Formula, Space group, System, Method, Remark, Defect formation enthalpy ΔH_f [eV]
potassium magnesium gold selenide KMgAuSe₂, P2/c, "V(Mg)×, 30-atom cell, μ_i = μ_i(pure element)", r2SCAN+D3(BJ), -, 4.14
MgCd2Se3, Cm, "neutral Cd interstitial, 24-atom cell, from the pure elements", r2SCAN-L, doubtful: it includes the strain energy of another functional's geometry, 2.72
Ta2V3Sn, P63/mmc, "neutral H interstitial, 36-atom cell, from the pure elements", DFT (PBEsol), -, -0.76
MgSO4, Pmn21, "neutral O vacancy (site 2 of 3), 24-atom cell, from the pure elements", hybrid DFT (HSE06), -, 2.77
In₇P₃As₄, Imm2, "Cuᵢ×, 28-atom cell, μ_i = μ_i(pure element)", optPBE-vdW, doubtful: it includes the strain energy of another functional's geometry, 1.60
cesium manganese telluride CsMnTe₂, P1̄, "Liᵢ×, 32-atom cell, μ_i = μ_i(pure element)", PET-OMat-S (machine-learned potential), -, -0.73
Cd₄Zn₃SeTe₆, R3m, "V(Cd)× (site 1 of 4), 42-atom cell, μ_i = μ_i(pure element)", SOGGA, doubtful: it includes the strain energy of another functional's geometry, 2.37
La-Y-Au-Zn compound LaYAuZn, P4mm, "V(Y)×, 32-atom cell, μ_i = μ_i(pure element)", r2SCAN+SOC, doubtful: it includes the strain energy of another functional's geometry, 1.53
yttrium platinum aluminum silicide Y₂Pt₃AlSi₄, P4̄m2, "V(Pt)× (4-fold site), 30-atom cell, μ_i = μ_i(pure element)", r2SCAN+SOC, doubtful: it includes the strain energy of another functional's geometry, 3.25
H2Cd2O3, -, "neutral H vacancy in a sheet, 28-atom cell, from the pure elements", DFT (PBEsol), -, 2.64
Zr-In-Sn compound Zr₂InSn, P4/mmm, "Sn(In)×, 32-atom cell, μ_i = μ_i(pure element)", hybrid DFT (HSE06), doubtful: it includes the strain energy of another functional's geometry, -0.03
strontium bismuth niobium oxide Sr₂BiNbO₆, R3, "Oᵢ×, 30-atom cell, μ_i = μ_i(pure element)", TPSS, -, 0.42
platinum nickel silicide Pt₂NiSi₄, R3̄m, "Pt(Si)× (9-fold site), 28-atom cell, μ_i = μ_i(pure element)", BEEF-vdW, -, 0.15
Y-Rh-Au compound Y₂Rh₃Au, R3̄m, "Y(Rh)×, 24-atom cell, μ_i = μ_i(pure element)", DFT (PBEsol), -, 1.25
ordered AlP₀.₈₇₅As₀.₁₂₅, Amm2, "V(P)× (site 2 of 5), 32-atom cell, μ_i = μ_i(pure element)", DFT (LDA), doubtful: it includes the strain energy of another functional's geometry, 4.33
LiSrP, P4/nmm, "neutral Li vacancy, 24-atom cell, from the pure elements", vdW-DF-cx, doubtful: it includes the strain energy of another functional's geometry, 1.83
scandium oxide Sc₃O, P6₃/mcm, "Cᵢ×, 24-site supercell, μ_Sc at the Sc-rich limit", OFR2, doubtful: it includes the strain energy of another functional's geometry, -1.53
Heusler HfCo₂Ga, -, "Hf(Ga)×, 32-atom cell, μ_i = μ_i(pure element)", hybrid DFT (HSE06), doubtful: it includes the strain energy of another functional's geometry, 0.23
Ti-Ru-Al compound TiRu₃Al₂, P4/mmm, "Ru(Al)×, 24-atom cell, μ_i = μ_i(pure element)", r2SCAN+D3(BJ)+SOC, doubtful, 2.29
lithium molybdenum sulfide LiMoS₂, P1̄, "Mo(Li)× (site 1 of 2), 32-atom cell, μ_i = μ_i(pure element)", hybrid DFT (HSE06), doubtful: it includes the strain energy of another functional's geometry, 3.36
BaOsTeO₆, P312, "Neᵢ×, 27-atom cell, μ_i = μ_i(pure element)", SevenNet-0 (machine-learned potential), -, 0.76
In₄Ga₃As₄Sb₃, Cm, "Asᵢ×, 42-atom cell, μ_i = μ_i(pure element)", r2SCAN+rVV10, "doubtful: the cell, or its vacuum, may be too small for this result", 2.48
L12 PuAl₃, -, "V(Pu)×, 32-site supercell, μ_Pu at the Pu-rich limit", PET-OMat-S (machine-learned potential), not the ground state, 2.47
HInO2, P213, "neutral In vacancy, 64-atom cell, from the pure elements", TM, doubtful: it includes the strain energy of another functional's geometry, 7.65